Simulation summary

- C3 Nb2 Zr1 (P63/mmc): anisotropic Eliashberg theory in r²SCAN Tc (anisotropic Eliashberg, r2SCAN) 5.8 K
- Mo2 Tc1 (P-3m1): anisotropic Eliashberg theory in r²SCAN Tc (anisotropic Eliashberg, r2SCAN) 23.2 K
- Cs1 Nb6 S8 (P-6): anisotropic Eliashberg theory in r²SCAN Tc (anisotropic Eliashberg, r2SCAN) 1.1 K
- N8 Ta1 Zr7 (P-6m2): anisotropic Eliashberg theory in r²SCAN Tc (anisotropic Eliashberg, r2SCAN) 3.6 K
- B1 C5 Hf6 (C2/m): anisotropic Eliashberg theory in r²SCAN Tc (anisotropic Eliashberg, r2SCAN) 0.0 K
- B2 Be1 Cr2 Si1 (Amm2): anisotropic Eliashberg theory in r²SCAN Tc (anisotropic Eliashberg, r2SCAN) 0.0 K
- lutetium nickel borocarbide (I4/mmm): anisotropic Eliashberg theory in r²SCAN Tc (anisotropic Eliashberg, r2SCAN) 21.8 K; vs experiment: superconducting temperature = 16.5 K (single crystal)
- Ba6IrPt (R3): anisotropic Eliashberg theory in r²SCAN Tc (anisotropic Eliashberg, r2SCAN) 0.0 K
- N5 Nb1 Ti4 (I4/m): anisotropic Eliashberg theory in r²SCAN Tc (anisotropic Eliashberg, r2SCAN) 14.6 K
- CaB2 (P6/mmm): anisotropic Eliashberg theory in r²SCAN Tc (anisotropic Eliashberg, r2SCAN) 68.8 K
- Bi2 La1 (C2/m): anisotropic Eliashberg theory in r²SCAN Tc (anisotropic Eliashberg, r2SCAN) 0.5 K
- TaB2 (R-3m): anisotropic Eliashberg theory in r²SCAN Tc (anisotropic Eliashberg, r2SCAN) 0.0 K
- Hf1 Ir1 Sn1 (F-43m): anisotropic Eliashberg theory in r²SCAN Tc (anisotropic Eliashberg, r2SCAN) 3.2 K
- Cu3 S4 Zn1 (P-43m): anisotropic Eliashberg theory in r²SCAN Tc (anisotropic Eliashberg, r2SCAN) 1.3 K
- As2 La1 O2 Ru2 Th1 (P4mm): anisotropic Eliashberg theory in r²SCAN Tc (anisotropic Eliashberg, r2SCAN) 0.0 K
- C3 Sc1 W2 (P63/mmc): anisotropic Eliashberg theory in r²SCAN Tc (anisotropic Eliashberg, r2SCAN) 11.0 K
- C1 O1 Zr2 (I41/amd): anisotropic Eliashberg theory in r²SCAN Tc (anisotropic Eliashberg, r2SCAN) 7.4 K
- C6 Mo1 Nb3 Ti2 (C2/m): anisotropic Eliashberg theory in r²SCAN Tc (anisotropic Eliashberg, r2SCAN) 15.6 K
- TmMgGa (P-62m): anisotropic Eliashberg theory in r²SCAN Tc (anisotropic Eliashberg, r2SCAN) 0.0 K
- HoScRu2B4 (Pmn21): anisotropic Eliashberg theory in r²SCAN Tc (anisotropic Eliashberg, r2SCAN) 19.5 K
- Pb1 Tb5 Te5 (C2/m): anisotropic Eliashberg theory in r²SCAN Tc (anisotropic Eliashberg, r2SCAN) 0.0 K
- N1 O3 Sc4 (Pm-3m): anisotropic Eliashberg theory in r²SCAN Tc (anisotropic Eliashberg, r2SCAN) 4.9 K
- C1 Li2 Mg1 Mo6 N8 (R3m): anisotropic Eliashberg theory in r²SCAN Tc (anisotropic Eliashberg, r2SCAN) 9.4 K
- Hf5 N5 Sc1 (C2/m): anisotropic Eliashberg theory in r²SCAN Tc (anisotropic Eliashberg, r2SCAN) 2.3 K
- Ti2InC MAX phase: anisotropic Eliashberg theory in r²SCAN Tc (anisotropic Eliashberg, r2SCAN) 0.0 K; vs experiment: superconducting temperature = 3.1 K
- anti-Th3P4-type Pr4As3: anisotropic Eliashberg theory in r²SCAN Tc (anisotropic Eliashberg, r2SCAN) 6.3 K
- C5 Mo3 Si1 Zr3 (R3m): anisotropic Eliashberg theory in r²SCAN Tc (anisotropic Eliashberg, r2SCAN) 15.3 K